* fluorinated monoclinic HfO2(001) with 7.6 × 10¹⁴ bridging F atoms/cm², Mo atom (bonded to 6 C) of intact adsorbed Mo(CO)6, coverage 0.95 per nm²: r²SCAN+rVV10 (remark: one of several forms of this termination; the surface is metastable, as it has a lower form) minimum Mo–C bond length 2.03 angstrom, longest Mo–C bond length 2.08 angstrom, height along the surface normal, measured from the adsorbate-free slab's topmost heavy atom 3.2 angstrom